Simulation summary

* SnGe [P3m1], +2.4% biaxial strain in the (0001) plane: GFN1-xTB (tight binding) energy difference ΔE with respect to the unstrained lattice 9.108 meV atom⁻¹, mean in-plane stress σ_∥ (positive = tensile) 2.011 GPa
* HfN [P63/mmc]: r²SCAN lowest q = 0 optical phonon frequency ν_opt (minus sign if imaginary) 127.9 cm⁻¹
* Hg3Zn3STe5 [P3m1]: revPBE calculated VBM–CBM gap 0.00 eV
* Ir2PtNiSi4 [Pm]: PBEsol a-axis length 5.318 Å, b 3.491 Å, c 5.984 Å, ρ_calc 11.22 g/cc, mean NN distance 2.379 Å, lattice angle β of the conventional cell 90.34 °